Si (Fd-3m) with B on 0.781% of the Si sites (3.9×10²⁰ cm⁻³), periodic array of neutral dopants, at the undoped r2SCAN lattice, no spin-orbit coupling by TASK on r²SCAN geometries (remark: not checked against measurements) -> Fermi velocity relative to that of the undoped band, corrected for supercell zone folding 1, Bloch character of the unfolded band at the Fermi energy 99 %, B contribution to the band at the Fermi level 1.4 %, site-projected band weight at the Fermi surface (replaced atom, before doping) 0.8 %
BCl$_{3}$(cr), molecular solid, P63/m, 2 f.u. per primitive cell by PBE0-D4//rev-vdW-DF2 (remark: the same calculation in rev-vdW-DF2 missed its lab check on differences between like compounds) -> magnitude of the static lattice energy (vibrations neglected) 39.6 kJ mol⁻¹, ΔH$_{sub}$(298 K) 34.7 kJ mol⁻¹, D4 dispersion contribution to the static sublimation energy 44.6 kJ mol⁻¹
perovskite compound LaLuO$_{3}$, epitaxial (001) film, in-plane biaxial strain of 0%, orthorhombic Pnma by DFT-LDA (remark: not checked against measurements) -> strain energy referenced to the fully relaxed, stress-free cell 0.0 meV per formula unit, average in-plane stress (tensile positive) 0.0 GPa
Fe + Kr system (two neutral atoms in free space), zero of energy at infinitely separated atoms, lowest electronic state obtained by scalar-relativistic MP2 (remark: not checked against measurements) -> two-body interaction energy at 1.6 Å separation 8.492 eV, two-body interaction energy at 1.8 Å separation 4.248 eV, two-body interaction energy at 2.6 Å separation 0.464 eV, two-body interaction energy at 2.8 Å separation 0.378 eV, two-body interaction energy at 3 Å separation 0.213 eV
amorphous SiO$_{2}$ surface with 4.1 OH groups per nm², band of the C-C stretch of CH bonded to two C and Hf (mixed with the skeletal bend at Hf bonded to five C, two N and O; the lower in wavenumber of 2 such; one mode per cell) at the reacting site before the step O-H* + O-Hf(C5H5)(NMe2)2* → (O)2Hf(C5H5)(NMe2)* + HNMe2 (earlier: HfCp(NMe2)3 binds at O-H and loses NMe2 as HNMe2), lateral cell size 1.5 nm² by r²SCAN+rVV10 (remark: such values missed their lab check in r2SCAN+rVV10; one small patch, and a learned potential made the glass) -> vibrational frequency in the harmonic approximation 1147 cm⁻¹, harmonic frequency with H replaced by D 1088 cm⁻¹
Mo(110) surface with a 1/2 ML (2×1) oxygen overlayer in threefold sites, O atom (bonded to C, and to Mo of the surface) of intact adsorbed CoCp(CO)2, surface coverage 0.89 nm⁻² by PBEsol ΔSCF on r²SCAN+rVV10 geometries (remark: its lab check passed, but had no case like this) -> binding energy E$_{b}$ of the oxygen 1s level with respect to the Fermi energy after calibration to one experimental line 531.44 eV
OH-terminated amorphous HfO$_{2}$ (6.7 OH nm⁻²), reaction [C4H9S]* + HfCp(NMe2)3 → NMe2* + [C4H9S]Hf(C5H5)(NMe2)2 (HfCp(NMe2)3 = (cyclopentadienyl)tris(dimethylamido)hafnium) at a full inhibitor layer of butanethiol (bound by BuSH + OH* → C4H9S* + H2O; 3.3 per nm²), less one molecule per cell,, cell footprint 1.19 nm², gas pressure set to 10 Pa by transition-state theory on r²SCAN+rVV10 (remark: not checked against measurements; from a constrained structure, not a true saddle; one patch of a glass that a learned potential made; the constraint may raise the top; the products lie above the transition state; with estimated vibrations) -> log10 of the prefactor of the reaction from the adsorbed state in s⁻¹ at 250 °C 11.5, log10 of the rate constant from the adsorbed state in s⁻¹ at 250 °C -0.7
amorphous In-Ga-Zn-O (In:Ga:Zn = 4:2:3), In atom (bonded to 6 O; to 5 O without the defect; 3.20 Å from the defect) at interstitial H (charge -1; as H on metal; nearest metals Zn at 1.7 Å, Zn at 1.8 Å, In at 2.4 Å, In at 3.2 Å and Ga at 3.2 Å) by LAK on r²SCAN geometries (remark: such values missed their lab check, which had only other elements; a learned potential made the glass; usually not the lowest form at this charge; includes a lasting rearrangement of the glass) -> ¹¹⁵In C_Q -218 MHz
low-density amorphous InGaZnO$_{4}$ (4.75 g/cm³), O atom (bonded to 1 In, 1 Ga and 1 Zn; 3.94 Å from the defect) at interstitial H (charge +1; as a hydroxyl; nearest metals Zn at 2.5 Å, In at 2.6 Å, Ga at 2.6 Å, Zn at 2.6 Å and Zn at 2.8 Å) by LAK on r²SCAN geometries (remark: such values missed their lab check; a learned potential made the glass; includes a lasting rearrangement of the glass) -> ¹⁷O quadrupole coupling constant (C_Q) 4.00 MHz
additional H atom in a-TaN, in one cell, at the highest saddle of the easiest endless path, with nearby atoms Ta 1.73, Ta 1.80, N 1.88 Å away by r²SCAN (remark: a learned potential made the glass) -> imaginary vibrational frequency of H in the fixed host (lowest of three modes) 499 cm⁻¹, median of the three hydrogen vibration frequencies in the frozen-host approximation 1157 cm⁻¹, frequency of the highest of three localized H vibrations with the host held fixed 2274 cm⁻¹
amorphous In-Ga-Zn oxide (In:Ga:Zn = 5:1:6), Zn atom (bonded to 4 O; 3.36 Å from the defect) at an O vacancy (charge +2; the missing O was bonded to 2 In and 2 Zn; nearest metals Zn at 2.0 Å, Zn at 2.4 Å, In at 2.4 Å, In at 2.7 Å and Zn at 3.0 Å) by r²SCAN (remark: such values missed their lab check; a learned potential made the glass) -> C_Q(⁶⁷Zn) 21.8 MHz, quadrupole asymmetry parameter η 0.63
amorphous HfO2 on amorphous InGa3Zn2O8, In atom (bonded to 3 O at 2.11 to 2.24 Å and 1 Zn at 2.76 Å; 1.6 Å from the defect's centre; 1.4 Å into the amorphous InGa3Zn2O8 from the interface) at an O vacancy (charge 0; 2.5 Å into the amorphous InGa3Zn2O8 from the interface) in a stack by HSE06 ΔSCF (remark: atoms' shifts narrowly missed their lab check; one small model of the interface) -> ΔE$_{B}$(In 3d) relative to the same atom in the defect-free system 0.16 eV
surface step BH$_{2}$OC(CF$_{3}$)(CHC(CF$_{3}$)(O))* → BHOC(CF$_{3}$)(CHC(CF$_{3}$)(O))* + H* on the Ir(211) surface by harmonic transition-state theory on RPBE//rev-vdW-DF2 (remark: the barrier may be far too high, as the path may not begin at the reactant's lowest pose) -> log10 of the reverse rate constant in s⁻¹ at 300 °C, per site at unit coverages 0.5, log10 of the reaction probability per incident gas molecule at 300 °C -3.7
acac ligand loss from Al(CH$_{3}$CH(CH$_{2}$)CH$_{3}$)2(acac)* to give Al(CH$_{3}$CH(CH$_{2}$)CH$_{3}$)2* and acac* on the Al/Ni termination of NiAl(110), acac: acetylacetonate by harmonic transition-state theory on RPBE//rev-vdW-DF2 (remark: only an estimate, as no saddle converged) -> log10 of the reverse rate constant in s⁻¹ at 300 °C, per site at unit coverages 0.0, log10 of the reaction probability per incident gas molecule at 300 °C -26.1
α-GeTe, As interstitial (As$_{\mathrm{i}}$), each chemical potential set to the energy per atom of the pure element by r²SCAN+rVV10 with HSE06 band edges (remark: a lower state may be missing; not checked against measurements) -> ΔH$_{f}$ (E$_{F}$ = E$_{VBM}$ + E$_{g}$/2) 2.02 eV, favoured charge state with the Fermi energy at the middle of the band gap -1 e
alpha-Al$_{2}$O$_{3}$, In on the Al site (InAl), off-centre In configuration, q = -2, n$_{def}$ = 1 × 10^20 cm^-3, phonon–electron scattering omitted, directional avg. by r²SCAN + T-matrix and Boltzmann transport (remark: this method missed its lab check on dopants that give free carriers; the defect's scattering is probably a little low; may not be converged in the phonon mesh) -> lattice thermal conductivity at 300 K with defect scattering from force-constant changes only 30.2 W/(m·K)
Si-alloyed anatase TiO$_{2}$ with 1 Si on the Ti sublattice per 8 formula units, (101) film biaxially strained by 0%, P$\bar{4}$2m structure, indexed on the parent anatase cell, single domain, clamped at constant strain, 0 K by DFT-LDA (remark: the same calculation in r2SCAN+rVV10 missed its lab check; r2SCAN+rVV10 missed a lab check of how strain shifts anatase's soft mode) -> out-of-plane induced polarization at 1 MV/cm (softer sense) 3.21 μC/cm², electrostatic energy density stored at 1 MV/cm in the dielectrically softer direction along the film normal 1.59 J/cm³
polar o-phase HfO$_{2}$ with Ce replacing 6.25% of the cations plane by plane, in adjacent cation planes normal to its b axis, stress-free Hf$_{30}$Ce$_{2}$O$_{64}$ supercell, uniform ferroelectric switching through the tetragonal phase by r²SCAN (remark: not checked against measurements) -> transition-state energy for polarization switching, relative to the initial polar state 73.9 meV per formula unit, E$_{reversed}$ − E$_{initial}$ (dopants fixed in place) -0.1 meV per formula unit, switched charge density along c divided by two (P$_{s}$) 49.9 μC/cm²
gas-phase reaction Pt(Me-amd)2 + H2O → Pt(OH)(Me-amd) + HMe-amd, Me-amd: N,N'-dimethylacetamidinato by CCSD(T)//PBE0-D3(BJ) (remark: not checked against measurements) -> reaction enthalpy at 298 K 154.9 kJ mol⁻¹
polar Pca2₁ Hf$_{0.5}$Zr$_{0.5}$O$_{2}$ with cation-site fractions of 6.25% La and 6.25% Ta, single-domain (001) epitaxial film at 0% in-plane biaxial strain, single Hf$_{14}$Zr$_{14}$La$_{2}$Ta$_{2}$O$_{64}$ SQS, 1 ∥ long axis, 3 ∥ polarization defined relative to the fluorite phase by r²SCAN (remark: not checked against measurements) -> C44 85 GPa, C55 77 GPa, C66 116 GPa
the aqueous cleavage of the Ga-P bond of GaCl2(H2O)-PH2 (a cluster model of GaP) by HF, 3 further explicit waters, etchant at 1 mol/L, a path on which the metal first binds the new group by r²SCAN-D4/SMD//B3LYP-D4 (remark: this method missed its lab check; in ωB97M-V/SMD it lies below a neighboring minimum, so is no barrier from that side; includes the metal's uptake of water; the metal may hold too few waters) -> G$_{rel}$ of the 3rd TS (Ga-P bond-breaking step, T = 25 °C, zero at isolated reactants) -9.5 kJ mol⁻¹
the aqueous cleavage of the Si-N bond of SiCl(OH)2-NHSiH3 (a cluster model of nitride with leftover Cl) by HF with H3O⁺, 3 further explicit waters, etchant at 1 mol/L, its parts already together, associative path by r²SCAN-D4/SMD//B3LYP-D4 (remark: this method missed its lab check; ωB97M-V's Si-N barriers are far below those from measured etch rates) -> Gibbs free energy barrier at 25 °C (largest rise from the reactants or any preceding minimum) 45.8 kJ mol⁻¹, log10 of the reaction rate per bond in 1/s from the Eyring equation at 25 °C with the preassociated etchant complex at 1 M 4.8
aqueous-phase oxidation of Si(SiH$_{3}$)$_{2}$(OH)-SiH$_{3}$ (a model cluster for silicon) by HO$_{2}$⁻ at the Si-Si bond, 6 additional explicit water molecules, 1 M etchant, stepwise oxidation by PBE0-D3(BJ)/SMD//B3LYP-D4 (remark: this method missed its lab check) -> ΔG$_{RC}$ relative to isolated reactants (T = 25 °C) -14.7 kJ mol⁻¹, G(TS1) − G(separated reactants) for Si–O formation at 25 °C 30.6 kJ mol⁻¹, Gibbs free energy change for forming the intermediate adduct from the separated reactants at 25 °C 13.2 kJ mol⁻¹, free energy of the second transition state (Si–O bond forming, Si–Si and O–O bonds breaking, hydrogen transfer) with respect to the isolated reactants at 25 °C 15.1 kJ mol⁻¹, Gibbs free energy of the product complex relative to the separated reactants at 25 °C -501.2 kJ mol⁻¹
SiMe3F adsorbed on β-Si3N4(0001) with 6.0 NH2 and 6.0 NH per nm², intact molecule, surface coverage 0.67 nm^-2 by r²SCAN+rVV10 -> Bader charge on the adsorbate (net, positive for electron loss) -0.01 e, VL shift upon adsorption 0.52 eV